DFT results

According to r2SCAN, YZnP in P-6m2, #187 has a formation energy per atom of -0.9 eV/atom.